| Crystal | System | Method | Remark | avg. ¹¹⁵In QCC magnitude (C_Q, all sites) [MHz] | Site-averaged magnitude of the ¹¹⁵In NMR quadrupolar coupling C_Q (12 sites with 5 O in the first coordination shell) [MHz] | Site-averaged magnitude of the ¹¹⁵In NMR quadrupolar coupling C_Q (12 sites with 6 O in the first coordination shell) [MHz] |
|---|---|---|---|---|---|---|
| amorphous InGaZnO4 of low density (5.53 g/cm³) | 24 In atoms, defect-free, quenched sample 2 | r2SCAN with semicore states | such values missed their lab check, which had only other elements; a learned potential made the glass | 218 | 258 | 179 |